First-principles data

MACE-MPA-0+D3(BJ) (machine-learned potential) run on CuHg2BSe2S2 [#5], (1+1) SL finished: volume = 21 Å³ per atom
GGA-PBEsol run on CoIrAl2 [#123], (2+2) SL (remark: doubtful: the average over energy may be far from the value at the Fermi level itself, and can even change the other way) finished: DOS within ~0.4 eV of E_F = 0.330 states/eV per atom